First-principles data

Formula	Space group	Theory	Interband ε2 (0.5 eV)	Interband ε2 (0.75 eV)	Interband ε2 (1 eV)	Interband ε2 (1.25 eV)	Interband ε2 (1.5 eV)	Interband ε2 (2 eV)
MnNi2ZnN	P4/mmm	r2SCAN meta-GGA	46	27	19	18	18	13